Simulation summary

According to r²SCAN+rVV10, single Fe atom on freestanding monolayer 1H-WS2 with one W and three adjacent S atoms removed from the upper face (binding site reached from above, in-plane periodic sheet, 77 atoms per cell excluding the adatom) has a highest occupied level relative to vacuum on the atom side of -5.69 eV and an energy of the lowest unoccupied state referenced to the atom-side vacuum level of -5.47 eV.
At the HISS level, normal Hf-O bond near the interface of a-HfO2 on a-In2O3 (2.0 Å into the amorphous HfO2 from interface 1, total charge 0, reaction: Hf-O + H2 → Hf-H + H-O) (remark: one path at one site in one model; may include a change elsewhere in the stack; not checked against measurements) shows an energy change from the isolated neutral site and gaseous H2 to the initial state of 0.53 eV, an apparent reaction barrier measured from the isolated neutral site and gaseous H2 of 1.48 eV and a final-state energy, EFS, with the bare neutral site and H2 in the gas phase as the energy zero of 0.87 eV.
At the rev-vdW-DF2 level, CH3CHC(O)CHCCC(ads) on Ir(211) shows a nearest surface Ir distance from adsorbate C of 1.95 Å, a nearest surface Ir distance from adsorbate O of 2.03 Å, a maximum C–C bond distance in the adsorbate of 1.51 Å and a d(C–O) in the adsorbate of 1.35 Å.
At the r²SCAN+rVV10 level, a free-standing (001) slab of antipolar orthorhombic (Pbca) HfO2 with 5 cation layers (indexed with a = 10.0 Å, b = 5.2 Å, c = 5.0 Å, no adsorbates) (remark: not checked against measurements) shows a mean bond length of surface oxygen with 2 cation neighbours of 1.97 Å, an average Bader charge of surface O_2c of -1.22 e, a mean bond length of surface oxygen with 3 cation neighbours of 2.11 Å, an average Bader charge of surface O_3c of -1.30 e, a mean bond length of surface oxygen with 4 cation neighbours of 2.18 Å and an average Bader charge of surface O_4c of -1.33 e.